First-principles data

PET-OMAD-S (machine-learned potential) predicts that GeC2N4 (space group Pn-3m) has an average volume per atom of 23.2 Å³/atom.
PBEsol gives AuCuSn2 (space group P-3m1) an average volume per atom of 20.3 Å³/atom.
r²SCAN gives Ti2WGe6 (space group C222) an average volume per atom of 15.4 Å³/atom.
MACE-MPA-0+D3(BJ) (machine-learned potential) gives Al3GaB4N4As4 (space group P-6m2) (remark: doubtful: it relaxed to a cell whose proportions differ from the given one's by over 8%) an average volume per atom of 13.8 Å³/atom.